Q: What does HSE06 + SOC give for KSnAs (P6_3mc)?
A: The Seebeck coefficient S of the undoped material at 600 K is -370 μV K⁻¹ and the Seebeck coefficient S of the undoped material at 900 K is -246 μV K⁻¹.

Task: estimate the r²SCAN + SOC result for γ-InSe (R3m) (remark: The undoped crystal's own electrons and holes change the coefficient by 10 μV/K or more up to 10¹⁸ per cm³ at 900 K, and the second set's often at heavier doping and lower temperature too. Those values hang on the gap, and on giving electrons and holes the same relaxation time. r2SCAN usually makes a gap too narrow. HSE06 gives these bands a gap of 1.13 eV).
Answer: Seebeck coefficient S of the undoped material at 600 K -295 μV K⁻¹ and Seebeck coefficient S of the undoped material at 900 K -208 μV K⁻¹

Q: What does r²SCAN + SOC give for Ga2Se2S (Cc)?
A: The Seebeck coefficient S of the undoped material in its most conductive direction at 900 K is -512 μV K⁻¹, the Seebeck coefficient S of the undoped material at 900 K along the axis of second-highest conductivity is -767 μV K⁻¹ and the zero-doping Seebeck coefficient at 900 K in the third most conductive principal direction is -876 μV K⁻¹.

Task: estimate the r²SCAN + SOC result for InAl2As3 (Cc).
Answer: Seebeck coefficient S of the undoped material in its most conductive direction at 900 K -346 μV K⁻¹, Seebeck coefficient S of the undoped material at 900 K along the axis of second-highest conductivity -471 μV K⁻¹ and zero-doping Seebeck coefficient at 900 K in the third most conductive principal direction -241 μV K⁻¹